Calculations on Sr4Zn3Ga (space group Pm) (element: H) with r2SCAN yield a calculated bandgap of the H-filled structure of 0.00 eV.